First-principles data

RPBE on r2SCAN geometries predicts that Sn on N's site in TiN (Fm-3m) (remark: not checked against measurements) has a Sn impurity formation energy, referenced to bulk Sn and N₂ of 10.47 eV.

PBEsol on r2SCAN geometries gives Ru on Si's site in IrSi (Pnma) (remark: not checked against measurements) a solution energy of Ru relative to bulk Ru and bulk Si of 3.79 eV.

RPBE on r2SCAN geometries gives interstitial Ag in Mo3Si (Pm-3n) (remark: not checked against measurements; it pushes an atom of Si off its site) a heat of solution of Ag from bulk silver of 7.65 eV.

optB86b-vdW on r2SCAN geometries gives Y on Ti's site in TiSi2 (Cmcm) (remark: not checked against measurements) a solution energy of Y relative to bulk Y and bulk Ti of 1.00 eV.

DD-PBE0 on r2SCAN geometries predicts that Ru interstitial in a-TiSi₂O₆ (q = 0, average of the lowest-energy sites of the cells) (remark: not checked against measurements; a learned potential made the glass) has an incorporation energy relative to an isolated Ru atom of -1.76 eV.

PBEsol on r2SCAN geometries predicts that the point defect Os_C in vanadium aluminum carbide (P6₃/mmc) (remark: not checked against measurements) has a dissolution energy of Os with bulk Os and diamond as reference states of 6.42 eV.

DFT (r2SCAN) predicts that Cd on Si's site in RhSi (Pnma) (rich limits set by the pure elements or spontaneous vacancies, ignoring other compounds) (remark: not checked against measurements) has a heat of solution of bulk cadmium at the Rh-rich limit of 0.99 eV and a heat of solution of bulk cadmium at the Si-rich limit of 2.69 eV.

DFT (r2SCAN) gives the point defect Pᵢ in nickel monosilicide (Pnma) (preferred site: substitutional P_Si with a Si_Ni antisite and an off-lattice Ni, nearest neighbours of P: 5 Ni, 2 Si, μ_P from P2(g)) (remark: not checked against measurements; the lowest interstitial has a host atom off its site, which may take a high barrier to reach; in the undisturbed crystal it would dissolve less, bind to vacancies much more strongly and perhaps move faster) a solution energy without ZPE correction of 1.80 eV and a ZPE-corrected solution energy of 1.84 eV.

DD-PBE0 on r2SCAN geometries gives borosilicate glass with 4 B per 15 Si and one extra Rh atom (q = 0, average of the lowest-energy sites of the cells) (remark: not checked against measurements; the glass is a bond-switching model) an incorporation energy relative to an isolated Rh atom of -0.46 eV.

optB86b-vdW on r2SCAN geometries predicts that Sb on Al's site in Mo3Al (Pm-3n) (remark: not checked against measurements) has a solution energy of Sb relative to bulk Sb and bulk Al of 1.21 eV.

RPBE on r2SCAN geometries gives Ca on Au's site in Au (Fm-3m) (remark: not checked against measurements) a heat of solution of Ca from bulk calcium of -1.88 eV.

RPBE on r2SCAN geometries predicts that the point defect Ruᵢ in titanium (P6₃/mmc) (remark: not checked against measurements) has a heat of solution of Ru from bulk ruthenium of 0.99 eV.

DFT (r2SCAN) predicts that the point defect Cᵢ in osmium (P6₃/mmc) (most favorable C site, 6-fold coordinated by Os, μ_C = μ(diamond)) (remark: this method missed its lab check on heats of solution) has a solution energy without ZPE correction of 3.18 eV.

RPBE on r2SCAN geometries predicts that Pd interstitial in a-Ta₇₅Si₂₅ (relaxed from the largest voids, site-averaged) (remark: not checked against measurements; a learned potential made the glass) has a heat of solution relative to bulk Pd of 0.57 eV.

PBEsol on r2SCAN geometries predicts that the point defect Sb_N in Ti₂AlN (P6₃/mmc) (remark: not checked against measurements) has a Sb impurity formation energy, referenced to bulk Sb and N₂ of 9.63 eV.

HSE06 on r2SCAN geometries predicts that an interstitial Au impurity in hydrogenated silicon carbonitride dielectric (amorphous SiCN:H, [H] = 39 at.%) (q = -1 e, Fermi level in mid-gap, arithmetic mean over the global-minimum sites of the cells) (remark: not checked against measurements; the glass is a bond-switching model) has an incorporation energy relative to an isolated Au atom of -1.54 eV.

DFT (r2SCAN) predicts that N trapped at a vacancy of W in WSi2 (I4/mmm) (N next to 4 Si, including the vacancy's formation, N taken from NH3 with release of H2, removed W referred to the pure element) (remark: not checked against measurements; vacancy energies converge slowly with the cell's size in this crystal) has a solution energy without ZPE correction of 4.76 eV and a ZPE-corrected solution energy of 4.35 eV.

optB86b-vdW on r2SCAN geometries predicts that the point defect Na_V in vanadium nitride (P6̄m2) (remark: not checked against measurements; a structure wasn't relaxed in its final electronic state) has a solution energy of Na relative to bulk Na and bulk V of 5.38 eV.

r2SCAN+rVV10 on r2SCAN geometries gives Ir interstitial in a-Ta₃N₅ (q = +3 e, Fermi level in mid-gap, arithmetic mean over the global-minimum sites of the cells) (remark: not checked against measurements; a learned potential made the glass) a heat of solution relative to bulk Ir of -0.07 eV and an incorporation energy relative to an isolated Ir atom of -7.65 eV.

DFT (r2SCAN) gives Os on N's site in TaN (P-6m2) (remark: not checked against measurements; may not be converged with the cell's size) an Os impurity formation energy, referenced to bulk Os and N₂ of 12.22 eV.

RPBE on r2SCAN geometries predicts that Sn on Nb's site in NbSi2 (P6222) (remark: not checked against measurements) has a solution energy of Sn relative to bulk Sn and bulk Nb of 5.10 eV.

RPBE on r2SCAN geometries gives the point defect Cd_Si in pentatitanium trisilicide (P6₃/mcm) (Δμ_i ≤ 0 and vacancy E_f ≥ 0 as the only bounds on the rich limits, no limits from other compounds) (remark: not checked against measurements) a heat of solution of bulk cadmium at the Ti-rich limit of 0.95 eV and a heat of solution of bulk cadmium at the Si-rich limit of 2.95 eV.

RPBE on r2SCAN geometries gives interstitial W in ZrSi2 (Cmcm) (remark: not checked against measurements) a heat of solution of W from bulk tungsten of 1.94 eV.

optB86b-vdW on r2SCAN geometries gives the point defect Ir_Si in trinickel silicide (Pm3̄m) (remark: not checked against measurements) a solution energy of Ir relative to bulk Ir and bulk Si of 2.83 eV.